Compound & Space group & Case & Functional & Result \\
\hline
In2PtLa (010) & No. 63 & - & r2SCAN & γ_surf 0.90 J m-2 \\
hafnium digermanide (HfGe2) & No. 129 & (113)-oriented surface & r2SCAN & γ_surf 1.02 J m-2 \\
AlIrFeTi & No. 216 & - & r2SCAN & calculated band-gap energy 0.60 eV \\
AlCu14Sc & No. 25 & - & r2SCAN & ΔH_f -0.08 eV per atom \\
SrMn2N4 & I422 & - & r2SCAN & volume per atom 14.5 Å³ per atom \\
1:2 ordered perovskite barium nickel niobate & - & - & r2SCAN, with faces that a learned potential relaxed and DFT didn't & E_f (5 nm NP, from slabs relaxed by MLIP, not DFT) -2.832 eV per atom \\
VCsTeO5 & No. 14 & - & r2SCAN+rVV10 & area-weighted mean surface energy from the Wulff construction 0.30 J m-2; area fraction of the dominant facet family in the Wulff shape 37 %; degree of flatness of the equilibrium particle shape 1.19; elongation of the equilibrium morphology 1.6; Wulff crystal sphericity 0.83; formation energy at a particle size of 5 nm -1.964 eV per atom \\
Ta3O7Br & Cmcm & Zr on Ta's site & r2SCAN+rVV10, against HSE06's band edges & E_A − E_V of the dopant 1.07 eV; deepest defect level measured from the nearest band edge 1.07 eV \\